Simulation summary

hybrid DFT (HSE06) predicts that a pair made of a C atom occupying an Al lattice site and a Mg atom occupying an Al lattice site in alpha-Al2O3 (R-3c) (charge +3, spin 3/2, about C1 symmetry, nucleus: O with 3 Al at 1.86 to 2.00 Å, 2.77 Å from the atom with the most spin) (remark: the ground state is unsure) has a ¹⁷O HFC principal value A_ii (lowest in magnitude) of 17.7 MHz, a ¹⁷O A-tensor eigenvalue of intermediate magnitude of 19.2 MHz, an oxygen-17 hyperfine interaction tensor eigenvalue farthest from zero of -91.4 MHz and a core contribution to the ¹⁷O Fermi contact term of 31.4 MHz.